DFT results

Bi6O8Se (R-3, rhombohedral)
functional: r2SCAN
indirect exciton binding energy including ionic screening: 0.0226 eV
Eb (lowest exciton, electronic + ionic screening): 0.0226 eV
radius aX of the lowest-lying exciton (lattice polarisation included): 11.2 Å
relative drop in exciton Eb due to ionic polarisation (lowest state, direct or indirect): 84 %
phonon energy at which the cumulative ionic screening reaches 90% of its total: 73 meV